Calculated properties

compound	space group	case	theory	mean atomic volume [Å^3/atom]
orthorhombic AsCaIMg	Pmm2, No. 25	(001) plane strained biaxially by +2%	AM05	36.9